Simulation summary

Calculations on VCo2Pb in Fm-3m with HSE06 (remark: doubtful: the cell isn't fully relaxed) yield a theoretical bandgap energy of 0.0 eV.

Calculations on NbW4Si3C8 in P3m1 with MS-B86bl yield a theoretical bandgap energy of 0.0 eV.